r²SCAN run on Mo1 Sn4 Zn1 in I4/mcm, No. 140 finished: average net Bader charge per Mo atom = 0.04 e, average net Bader charge per Zn atom = 0.08 e, average net Bader charge per Sn atom = -0.03 e
r2SCAN+rVV10 run on Cs1 Li1 Pb1 Se2 in C2/m, No. 12 finished: average net Bader charge per Cs atom = 0.78 e, average net Bader charge per Li atom = 0.88 e, average net Bader charge per Pb atom = 0.77 e, average net Bader charge per Se atom = -1.21 e
r2SCAN+rVV10 run on C12H7FO3 in P-1, No. 2 finished: electron effective mass = 5.20 m_e
r²SCAN run on Co2 Pt2 V1 in Cmcm, No. 63 finished: volume = 13 Å³ per atom
r²SCAN run on As2 Mn1 Rh1 in P-3m1, No. 164 finished: V_zz(As) = 3.27 ×10²¹ V/m², η_Q(As) = 0.02, absolute value of the nuclear quadrupole coupling constant of arsenic = 24.6 MHz, highest As NQR frequency = 12.3 MHz
r2SCAN+rVV10 run on C16H16BLiO20 in I-4, No. 82 finished: electron effective mass = 43.00 m_e
r2SCAN shifted to the HSE06 gap run on KLi2Sb3S6 in C2/m finished: static refractive index n(0) = 2.91, ε_∞ = 8.47, n(589 nm) = 3.38, long-wavelength refractive-index anisotropy = 0.356, Δn(589 nm) = 0.651, photon energy at which the direct absorption coefficient reaches 1 μm⁻¹ = 1.92 eV
r2SCAN+rVV10 shifted to the HSE06 gap run on C19H15BrN2O in P-1 finished: static refractive index n(0) = 1.90, ε_∞ = 3.62, n(589 nm) = 2.05, long-wavelength refractive-index anisotropy = 0.437, Δn(589 nm) = 0.681, photon energy at which the direct absorption coefficient reaches 1 μm⁻¹ = 2.57 eV
r2SCAN+rVV10 run on Sr2Pd3Sb2 in P21/c finished: nearest-neighbour bond length d(Pd–Sb) = 2.59 angstrom, nearest-neighbour bond length d(Sr–Pd) = 3.06 angstrom
r²SCAN run on Ga2 Mg1 Mn1 in P4/mmm, No. 123 finished: volume = 16 Å³ per atom
r2SCAN+U run on Ba2 Cu1 O6 U1 in I4/mmm, No. 139 finished: calculated VBM–CBM gap = 1.6 eV
r2SCAN+U shifted to the HSE06 gap run on Hf1 O4 W1 in Cmmm, No. 65 finished: n_a(589 nm) = 2.29, index of refraction for b-polarized light (589 nm) = 2.25, n (E ∥ c, λ = 589 nm) = 2.35